Calculated properties

Task: estimate the r2SCAN+D3(BJ) result for TaW3S8 in Pmm2, orthorhombic (+2% (010) biaxial strain).
Answer: density of states within about 0.4 eV of the Fermi level 0.193 states/eV per atom, energy relative to the unstrained cell 12.81 meV/atom and mean in-plane stress, positive in tension 5.594 GPa

Q: What does r2SCAN+rVV10 give for a sheet of GeSSe (remark: doubtful)?
A: The electron affinity is 5.63 eV.